First-principles data

- chlorinated m-HfO2(-111) with 9.2 Cl/nm², reaction Hf(NMe2)3* + Cl* + HNMe2(g) → Hf(NMe2)4* + HCl(g) at a top Hf atom (originally bonded to 4 O and 3 Cl), 1.31 nm² supercell: HSE06-D3(BJ)//r2SCAN+rVV10 (remark: not checked against measurements; a state may be metastable; includes the strain of a crowded layer; may include a rearrangement of the surface) reaction energy of the ligand uptake step 1.73 eV
- interstitial O near the interface of SiO2 on Si3N4, 3.2 Å into the amorphous Si3N4 from interface 1, bonded to 2 Si at charge 0, bonded to 2 Si at charge -2, Fermi level at the VBM of amorphous Si3N4, against O2 molecules: HISS (remark: one site in one model; probably a metastable form; not checked against measurements) ΔEf, charge state -1 1.24 eV
- the gas-phase dissociative electron attachment e⁻ + GaH2(OH) → GaH2 + OH⁻: CCSD(T)//ωB97X-D3(BJ) (remark: not checked against measurements) thermodynamic threshold energy at 0 K 2.89 eV
- amorphous InGaZnO4 cooled from the melt at 3 K/ps, O atom (bonded to 1 In, 1 Ga and 1 Zn; 3.94 Å from the defect) at interstitial H (charge -1; as a hydroxyl; nearest metals Zn at 2.3 Å, Ga at 2.3 Å, In at 2.5 Å, Ga at 2.8 Å and In at 2.8 Å): r²SCAN (remark: such values missed their lab check; a learned potential made the glass; it may ionize in a larger cell; metals trap two of the electrons, and in HSE06 such forms are almost never as stable as charge +1) ¹⁷O C_Q -4.18 MHz, asymmetry ηQ of the quadrupole coupling tensor 0.70
- β-silicon nitride [P63/m], B(Si)-Ge(Si) pair, charge -1, atom: N with 1 B at 1.58 Å, 1 Si at 1.71 Å and 1 Ge at 1.81 Å, 1.6 Å from the defect: PBEsol ΔSCF on r2SCAN geometries (remark: such values missed their lab check) N 1s core-level shift relative to the same site in the perfect crystal -0.86 eV, N 1s XPS chemical shift vs. the mean of all nitrogen sites in the defect-free crystal -1.15 eV
- clean (110)-oriented RuAl surface, intact adsorbed SiF4, coverage = 1.00/nm2: r2SCAN on r2SCAN+rVV10 geometries (remark: partly dissociated, with a bond stretched by over 18%; at best metastable, as a reacted form is lower) surface work function in the presence of the adsorbate 5.48 eV
- OsAl [Pm-3m], Os vacancy: LAK + defect scattering theory (remark: not checked against measurements; spin-orbit coupling would change it) specific residual resistivity (dilute limit) 7.51 μΩ cm per at.%
- MoO2Cl2 on Si(111) terminated by one H atom per surface Si atom, coverage 0.87 per nm², reacted: split into MoOCl2 (on H and Si) and O (on Si), 1 Mo-O bond opened: r2SCAN+rVV10 (remark: not checked against measurements; other products may be lower) reactive adsorption energy relative to the gas-phase molecule (negative = exothermic) -0.43 eV